Calculations on PuBr2Cl2 (space group Cmmm) with r²SCAN+rVV10 yield a net moment of 0.8 μB/atom.